HfWNbC3 in P3m1; MACE-MPA-0 (machine-learned potential); cell volume per atom 11.3 Å3/atom